Computed values

Formula; Space group; Theory; Remark; Energy of mixing ΔE_mix (reference states: CdSnAs₂ and CdGeAs₂, both in space group I4̄2d) [meV atom⁻¹]
ordered CdSn₀.₇₅Ge₀.₂₅As₂; C2; MS2; doubtful: it includes the strain energy of another functional's geometry; 4.483